Calculated properties

Calculations on the recoil ejection of F from the surface of (100) silicon substrate, originally bare with buckled dimers in a p(2×2) pattern, that has taken up 0.8 × 10¹⁴ HF/cm² (kick along the outward normal to the F atom, which has 1 F-Si bond to the surface and is outermost, 1.18 nm² cell at 0 K, one trajectory after a recoil of 6.822 eV) with r2SCAN molecular dynamics yield a F kinetic energy perpendicular to the surface at 6.76 fs of 5.25 eV, a F kinetic energy perpendicular to the surface at 14.83 fs of 3.39 eV, a F kinetic energy perpendicular to the surface at 23.83 fs of 2.18 eV, a F kinetic energy perpendicular to the surface at 35.83 fs of 1.41 eV and a F kinetic energy perpendicular to the surface at 49.33 fs of 1.05 eV. With r2SCAN molecular dynamics, we obtain for the recoil ejection of F from the surface of initially bare W(110), then modified (added F: 3.5 per nm²) (kick along the outward normal to the F atom, which has 2 F-W bonds to the surface and is outermost, 0.85 nm² cell at 0 K, one trajectory after a recoil of 5.498 eV) a F kinetic energy perpendicular to the surface at 7.44 fs of 4.48 eV, a F kinetic energy perpendicular to the surface at 16.12 fs of 3.01 eV, a F kinetic energy perpendicular to the surface at 24.89 fs of 2.07 eV, a F kinetic energy perpendicular to the surface at 37.8 fs of 1.33 eV, a F kinetic energy perpendicular to the surface at 53.1 fs of 1.06 eV and a F kinetic energy perpendicular to the surface at 67.26 fs of 0.91 eV.